Computed values

* Y₃Fe₂Si₄ (space group C2/m, No. 12): r2SCAN bulk modulus B 98 GPa